At the PET-OMat-S (machine-learned potential) level, a neutral N interstitial in LaAl2Si2 [P-3m1] (45-atom cell, from the pure elements) shows a formation energy of -0.74 eV. According to DFT (LDA), a (010) slab of ordered In0.5Ga1.5NAs [Cm, no. 8] (t_film = 9.0 Å) has an E_vac − E_VBM of 4.69 eV. At the DFT (PBEsol) level, Na_Sr in SrRuIr2Ga4 [R-3m, no. 166] (substituted fraction x = 1/4) shows a DOS within ~0.4 eV of EF of 0.415 states/eV per atom. According to DFT (r2SCAN), neutral V_Se in a sheet of AgSeO3 (20-atom supercell) has a DOS within ~0.4 eV of EF of 0.449 states/eV per atom. At the PET-OMat-S (machine-learned potential) level, Cu4MnTe2Se2 [C2, no. 5] shows a cell volume per atom of 21.6 Å^3/atom. At the r²SCAN+rVV10 level, an ultrathin sheet of TaTe4I [P-1, no. 2] (layer count 2) shows an E_vac − E_VBM of 5.26 eV. At the WC level, Pb_V in C15 TaV2 [Fd-3m, no. 227] (substituted fraction x = 1/16) shows a DOS within ~0.4 eV of EF of 0.953 states/eV per atom. At the PET-OMat-S (machine-learned potential) level, Br_Si in hexagonal WSi2 [P6222, no. 180] (substituted fraction x = 1/18) shows a substitutional energy of 4.70 eV. According to PBEsol+SOC, a (100) slab of HoNi2Ge2 [I4/mmm, no. 139] (t_film = 4.0 Å) (remark: not the ground state; doubtful) has a work function Φ of 4.25 eV. At the PET-OMat-S (machine-learned potential) level, neutral W_Ru in WRuGe2 [Fm-3m, no. 225] (relative to the pure elements, supercell of 32 atoms) shows a formation energy of 0.59 eV. According to hybrid DFT (HSE06), a (10-11) slab of Ta5Nb2Co6 [R-3m, no. 166] (t_film = 12.6 Å) has a theoretical bandgap energy of 0.00 eV. At the DFT (PBEsol) level, Hf2ZnN [Cmcm] shows a cell volume per atom of 15.3 Å^3/atom. At the DFT (PBEsol) level, neutral Ta_Nb in Ta3Nb2Fe [Cmmm, no. 65] (24-atom supercell) (remark: doubtful) shows a net μ_spin per cell of 0.622 μ_B. At the hybrid DFT (HSE06) level, a (010) slab of Ti4CuSi4 [C2/m, no. 12] (t_film = 3.6 Å) (remark: doubtful: it includes the strain energy of another functional's geometry) shows a surface energy γ of 2.44 J/m^2. At the PET-OMat-S (machine-learned potential) level, ZrRuCoGa [F-43m, no. 216] shows a Voigt–Reuss–Hill shear modulus of 79.54 GPa, an aggregate Young's modulus Y (VRH) of 207.8 GPa, an elastic constant C11 of 278.8 GPa, an elastic constant C12 of 129.0 GPa, an elastic constant C44 of 82.80 GPa and a Poisson's ratio from the Hill-averaged bulk and shear moduli of 0.306. At the r²SCAN+rVV10 level, a (100) slab of CaHOF [Pmn21, no. 31] (t_film = 10.6 Å) shows a surface energy γ of 0.96 J/m^2. According to DFT (r2SCAN), BiPO4 [Cmcm, no. 63] has a theoretical minimum vertical band gap of 4.647 eV. According to hybrid DFT (HSE06), Cs2IrOCl5 [Cmcm] has a theoretical largest energy gap near the Fermi level of 2.757 eV, a theoretical energy gap between occupied and unoccupied states of 2.757 eV and a highest spin moment of any atom of 0.872 μ_B. According to DFT (r2SCAN), the (100) surface of Hf2Co2Au [P4/mbm] (3.5 Å film) has a theoretical bandgap energy of 0.00 eV. At the DFT (r2SCAN) level, the (110) surface of Sc5RuPd4 [P4/mmm] (6.9 Å film) shows a work function Φ of 3.81 eV. At the DFT (PBEsol) level, Cs2Pb2STe2 [C2/m, no. 12] shows a polycrystalline shear wave velocity of 0.831 km/s and a ΘD (elastic) of 79.93 K. According to DFT (r2SCAN), the (110) surface of AuSn4 [I41/a] (6.6 Å film) has a work function Φ of 4.33 eV. At the DFT (PBEsol) level, Fe_Ru (site 1 of 4) in Ru7CoAl8 [Cmmm, no. 65] (substituted fraction x = 1/14) shows a unit-cell parameter a of 5.912 Å, a b lattice parameter of 8.368 Å, a length of lattice vector c of 8.360 Å, a ⟨dNN⟩ (dopant site, 8-fold coordination) of 2.594 Å and a ΔV_atom/V_atom of -0.418 %. At the WC level, a (100) slab of Sc4Zr5 [I4/mmm, no. 139] (t_film = 9.5 Å) shows a work function Φ of 3.23 eV. At the DFT (PBEsol) level, a (100) slab of Rb2MnHgCl6 [Fm-3m, no. 225] (t_film = 7.2 Å) (remark: not the ground state) shows an E_vac − E_VBM of 6.16 eV. According to BEEF-vdW, a (10-10) slab of Mg3RhCu2 [P-3m1, no. 164] (t_film = 15.2 Å) has a DOS within ~0.2 eV of EF of 0.405 states/eV per atom. At the DFT (r2SCAN) level, Hf2TiPt9 [P4/mmm, no. 123] shows a DOS within ~0.4 eV of EF of 0.378 states/eV per atom. According to DFT (LDA), CdSn2O2Br2 [C2/m] has a lowest optical-branch frequency at the BZ center (negative for an imaginary mode) of 54.81 1/cm. According to hybrid DFT (HSE06), a neutral Mg vacancy (11-fold site) in Mg8Au3Bi2 [Cmmm] (26-atom cell) has a DOS within ~0.4 eV of EF of 0.274 states/eV per atom. According to DFT (r2SCAN), a (110) slab of Ti2TaMn [P4/mmm, no. 123] (t_film = 4.2 Å) has a DOS within ~0.2 eV of EF of 1.070 states/eV per atom. According to DFT (r2SCAN), AgCuCdSiTe4 [I-4] has a formation energy per atom of -0.23 eV per atom. At the DFT (r2SCAN) level, HfZrAl3 [C2] shows an average distance between Zr and its 13 nearest neighbours of 3.086 Å.